Crystal, Space group, Case, Theory, Remark, Surface energy [J/m2]
Sr8Ag, #139, "(001)-oriented surface, film 8.8 angstroms in thickness", r2SCAN meta-GGA, -, 0.4
GaAl2BN4, #82, "(100)-oriented surface, film 6.3 angstroms in thickness", PET-MAD-S 1.6+D3(BJ) (machine-learned potential), -, 5.3
CuGe2As3, #44, "(010)-oriented surface, film 17.7 angstroms in thickness", r2SCAN meta-GGA, -, 0.7
In2Al3N5, C2, "(100) surface, 7.3 Å film", r2SCAN meta-GGA, -, 2.8
BaNbRhAs2, #119, "(100)-oriented surface, film 12.2 angstroms in thickness", WC, doubtful: it includes the strain energy of another functional's geometry, 1.3
NiBi4, P4/nbm, "(100) surface, 6.5 Å film", r2SCAN meta-GGA, doubtful, 0.4
ZnGaNO, #26, "(010)-oriented surface, film 11.2 angstroms in thickness", DFT (PBEsol), -, 1.4
MoSn2O6, #136, "(001)-oriented surface, film 14.6 angstroms in thickness", MACE-MPA-0 (machine-learned potential), -, 0.9
Cs2UO4, I4/mmm, "(100) surface, 8.7 Å film", r²SCAN+D3(BJ)-ATM, -, 0.6
In3Se, #166, "(10-10)-oriented surface, film 5.7 angstroms in thickness", DFT-LDA, doubtful: it includes the strain energy of another functional's geometry, 0.5
Fr5Br2I3, C2/m, "(110) surface, 10.1 Å film", HSE06 hybrid DFT, -, 0.2
V4Pt5Au, P4/mmm, "(110) surface, 5.7 Å film", DFT (PBEsol), -, 2.6
Nb2MoGa2, P4/mbm, "(101) surface, 7.8 Å film", r2SCAN meta-GGA, -, 2.4
NbWMo4, #35, "(100)-oriented surface, film 9.5 angstroms in thickness", r2SCAN meta-GGA, -, 3.5
Sr2CaP4, #43, "(010)-oriented surface, film 4.3 angstroms in thickness", DFT (PBEsol), -, 0.6
NbCo, #62, "(001)-oriented surface, film 10.0 angstroms in thickness", HSE06 hybrid DFT, doubtful: it includes the strain energy of another functional's geometry, 2.6
CsAgCdTe2, I-4m2, "(100) surface, 4.6 Å film", PET-OMAD-S (machine-learned potential), -, 0.3
Ag3Te, I4/mmm, "(100) surface, 10.7 Å film", HSE06 hybrid DFT, doubtful: it includes the strain energy of another functional's geometry, 0.5
Hf2ZrIn3, #65, "(010)-oriented surface, film 13.1 angstroms in thickness", r2SCAN meta-GGA, -, 1.4
SrO2, #71, "(100)-oriented surface, film 18.9 angstroms in thickness", HSE06 hybrid DFT, -, 0.8
BaIr, #166, "(11-20)-oriented surface, film 6.5 angstroms in thickness", r2SCAN meta-GGA, -, 0.7
Mg2Zn3SSe4, #8, "(010)-oriented surface, film 8.1 angstroms in thickness", r2SCAN meta-GGA, -, 0.5
Sr5Ga2, #15, "(100)-oriented surface, film 9.0 angstroms in thickness", PET-OMAD-S (machine-learned potential), -, 0.3
ZrNi3Ge2, #194, "(10-10)-oriented surface, film 10.3 angstroms in thickness", HSE06 hybrid DFT, doubtful: it includes the strain energy of another functional's geometry, 2.0